Computed values

InGa2B2Sb5 (Cm), neutral Sb-on-B antisite (site 2 of 2), 30-atom cell; r2SCAN; density of electronic states g(E) within roughly 0.4 eV on either side of the Fermi level 0.158 states/eV per atom
CuGaRhTa (F-43m), neutral V_{Cu} center, simulation box of 32 atoms; PBEsol+DMFT; largest persistent d-electron local moment in the paramagnet 0.043 μB; maximum short-time (τ = 0) d-shell moment 1.232 μB
Cs2PbS4Zn2 (C2/m), (010) slab, 6.1 Å thin film; PBEsol+D3(BJ); electron affinity (EA) 1.1 eV
Sc2SeSi (R-3m), (11-20) slab, 3.8 Å thin film; PBEsol; electron affinity (EA) 4.0 eV